Computed values

At the PBEsol on r2SCAN+rVV10 geometries level, the W/o-Hf0.5Zr0.5O2/W stack in short circuit ((001)-oriented Pca2_1 film, (110)-oriented metal) (8 cation planes thick, ordered alloy, bcc W strained to fit the film, abrupt single-domain model, polarization counted from cubic fluorite, with Mg in place of all the outermost cations and 1 O removed for each outermost cation at its top interface) (remark: not checked against measurements) shows an up-minus-down polarization difference in n-type SBH, averaged over both electrodes of -0.30 eV and an energy difference between the two polarisation directions (upward minus downward) of -0.28 J m-2.
At the RPBE on rescaled rev-vdW-DF2 geometries level, substitutional Mg at a lattice site 2.3 Å below the stepped Ru(10-15) surface (remark: the same calculation in rev-vdW-DF2 missed its lab check on pure metals) shows an E_sub (Mg replacing Ru, solid Mg and Ru as references) of 0.34 eV and an energy of the impurity at this site relative to the same kind of site 3.9 Å deep (negative means more stable here) of -0.10 eV.
According to PBEsol on HSE06 geometries, a defect pair of a substitutional B impurity at the Ga site and a Ga monovacancy in ZB GaAs (charge -2, spin 1/2, about Cs symmetry, nucleus: B with 4 As at 2.13 to 2.16 Å, part of the defect, 2.13 Å from the atom with the most spin) has an isotropic component of the boron-11 hyperfine interaction of -4.12 MHz, a dipolar hyperfine coupling T of ¹¹B (A∥ = a_iso + 2T) of 0.96 MHz, a ¹¹B nuclear quadrupole coupling eQV_zz/h of 0.20 MHz and a Voronoi spin population of the atom of 0.015 electrons.
According to r2SCAN+rVV10, a shorted capacitor of polar (Pca21) Hf0.5Zr0.5O2 (001) between Hf-ended HfN(111) electrodes (8 cation planes thick, ordered alloy, rock-salt HfN strained to fit the film, abrupt single-domain model, polarization counted from cubic fluorite) (remark: the same calculation in HSE06 missed its lab check; the electrode is strained by up to 5.3%; the film became distorted at an interface) has an electron injection barrier at the electrode to which the polarization points of 0.41 eV.